DFT results

r²SCAN+U gives Tl2MnF6 (space group P-3m1) (remark: the magnetic order is undecided) a maximum local magnetic moment of 2.51 μ_B, a saturation magnetisation μ_0M_s of 0.25 T and an energy by which FM order is favored over the best competing order of 0.0 meV per magnetic atom.